We ran r2SCAN on HoNiAl4 (space group Cmcm) and found that its mean energy of a set of vacancies is 1.35 eV.